First-principles data

Within r²SCAN, VFe2Pd (space group P4/mmm) is found to have a formation energy per atom of -0.12 eV per atom.

Within r²SCAN+U+rVV10, monoclinic GdCrBr6 (space group C2) is found to have a formation energy per atom of -1.52 eV per atom.

CoPd2Sn6 (space group P21/c) was studied in r²SCAN, where its formation energy per atom equals -0.11 eV per atom.

Within r²SCAN+rVV10, C19H13N (space group C2/c) is found to have a formation energy per atom of 0.03 eV per atom.

Within r²SCAN+U+rVV10, trigonal Ti3TeCl7 (space group P3m1) is found to have a formation energy per atom of -1.70 eV per atom.

Within r²SCAN, orthorhombic BaCu2S3 (space group Immm) is found to have a formation energy per atom of -0.95 eV per atom.

tetragonal La2MgCu4Zn3 (space group P-4m2) was studied in r²SCAN, where its formation energy per atom equals -0.20 eV per atom.

Within r²SCAN, orthorhombic Sc3Zr (space group Imm2) is found to have a formation energy per atom of 0.01 eV per atom.

trigonal Nb4Mo5 (space group P-3m1) was studied in r²SCAN, where its formation energy per atom equals -0.13 eV per atom.

Within r²SCAN+rVV10, monoclinic PrSBr (space group P21/c) is found to have a formation energy per atom of -2.32 eV per atom.

Within r²SCAN+U, trigonal AgCrNpO6 (space group P-31c) is found to have a formation energy per atom of -1.93 eV per atom.

hexagonal CoPd5 (space group P-62m) was studied in r²SCAN, where its formation energy per atom equals 0.02 eV per atom.

Within r²SCAN+rVV10, Am2Se2S (space group Cmcm) is found to have a formation energy per atom of -1.88 eV per atom.

monoclinic YAtCl2 (space group C2/m) was studied in r²SCAN+rVV10, where its formation energy per atom equals -2.22 eV per atom.

tetragonal Hf2Zn2In (space group P4/mbm) was studied in r²SCAN, where its formation energy per atom equals -0.24 eV per atom.

Within r²SCAN, BaCu4Se4 (space group I4/m) is found to have a formation energy per atom of -0.59 eV per atom.